First-principles data

Calculations on Mg<sub>2</sub>Zn<sub>6</sub>S<sub>2</sub>Te<sub>5</sub>I (P1) (close pair) with DFT-r2SCAN yield a shortest I–I distance of 4.162 Å.
With DFT-r2SCAN, we obtain for K4Y2Sb2Se7I (P1) (middle pair) a shortest I–I distance of 4.734 Å.